Ga2Te5 (C2/m), nanosheet, thickness 1 layer | rVV10 | electron affinity: 4.23 eV
ScTiIr (Pnma) | r²SCAN-L (remark: doubtful: it includes the strain energy of another functional's geometry) | formation energy: -0.83 eV/atom
cubic Rb3Bi (Fm-3m), (110) surface, 9.5 Å film | r²SCAN | theoretical band gap: 0.17 eV
Ca2AuO2Br (R-3m) | r²SCAN | volume: 19.8 Å³/atom
ordered Ta0.5Nb0.5W0.5Mo0.5 (F-43m), (110) slab, 9.1 Å thick film | rMS-RPBEl | work function: 4.48 eV
AlB2-type ZrB2, Ce substituting for Zr (Ce_Zr), 1 in every 8 substituted | PBEsol+U | density of states within about 0.4 eV of the Fermi level: 0.289 states/eV per atom
Ti3VGe4Si4 (C2), neutral vacancy on the Ge sublattice (v_Ge) (next to 3 Ge, 2 Si, 2 Ti and 3 V), periodic cell with 36 atoms | GGA-PBEsol | density of states within about 0.4 eV of the Fermi level: 0.441 states/eV per atom
Ag6ZnGa5 (C2/m) | DFT-LDA | density of states within about 0.4 eV of the Fermi level: 0.323 states/eV per atom
Ca2Ag3AuGe2S4Se4 (P2) | GGA-PBEsol (remark: doubtful: it relaxed to a cell whose proportions differ from the given one's by over 8%) | formation energy: -0.63 eV/atom
V2Co3Pt (Cmmm) | r²SCAN | density of states within about 0.4 eV of the Fermi level: 0.999 states/eV per atom
Sr2YRh4Sb3 (P-4m2), neutral interstitial Sb (Sb_i), pure-element reservoirs, 30-atom supercell | GGA-PBEsol | formation energy: 0.98 eV
Fe3Co2Pt3Ni4 (Pm), Cu substituting for Ni (Cu_Ni) (next to 4 Fe, 5 Ni and 3 Pt), 1 in every 8 substituted | HSE | density of states within about 0.4 eV of the Fermi level: 0.273 states/eV per atom | spin polarisation near the Fermi level: -29.05 % | net spin moment of the cell: 35.76 μB | largest spin moment on one atom: 3.524 μB
Ru5Si3 (P6_3/mcm), neutral H at an interstitial site (H_i), 32-atom simulation cell, Ru-rich chemical potentials | GGA-PBEsol | formation energy: -0.22 eV
Pt5NiGe4 (Amm2), (010) slab, 3.5 Å thick film | r²SCAN | mean distance to the nearest neighbour: 2.354 Å | distance between the film's outermost nuclei: 4.427 Å | shortest distance between two atoms: 2.252 Å
FeIr2Pt (I-4m2), (100) slab, 7.6 Å thick film | MS-PBEl | work function: 5.18 eV
ordered Cd0.2Zn0.8Se0.4Te0.6 (Cm) | SOGGA | theoretical gap between filled and empty levels: 0.144 eV
FePd2O6 (P-31m), sheet, 2 layers | v2-sregTM | magnetic moment: 0.22 μB/atom
ordered Ge0.5Si6.5C (Cm), neutral vacancy on the Si sublattice (V_Si) (site 3 of 10), pure-element reservoirs, 32-atom supercell | GGA-PBEsol | formation energy: 1.14 eV
Cu2PSe4 (I-42m), (101) surface, 14.5 Å film | GGA-PBEsol | surface energy: 0.30 J/m2
Ca5Zn4Ge (P4/mmm) | BEEF-vdW | density of states within about 0.2 eV of the Fermi level: 0.677 states/eV per atom
LaPd4Se2 (P4_2/mnm) | r²SCAN+rVV10 | density of states within about 0.4 eV of the Fermi level: 0.459 states/eV per atom
L12 VPd3, (111) slab, 4.4 Å thick film | r²SCAN | mean distance to the nearest neighbour: 2.555 Å | distance between the film's outermost nuclei: 2.322 Å | shortest distance between two atoms: 2.555 Å
L12 Ni3Al, Cu substituting for Al (Cu_Al), 1 in every 8 substituted | PET-OMat-S (machine-learned potential) | substitution energy: 2.04 eV
Ba2CuGa3Ge4 (P-4m2), neutral interstitial Ge (Ge_i), periodic cell with 30 atoms | r²SCAN | density of states within about 0.4 eV of the Fermi level: 0.286 states/eV per atom